Simulation summary

crystal & symmetry & system & theory & local magnetic moment on Al in the transition state [Bohr magnetons] & V$_{rel}$ (saddle point) [Å3] & minimum Al-B distance at the transition state [angstrom] & minimum Al-Nb distance at the transition state [angstrom] \\
\hline
NbB2 & P6/mmm & Al migration by the interstitial mechanism & r2SCAN & 0 & 27.1 & 2.17 & 2.56 \\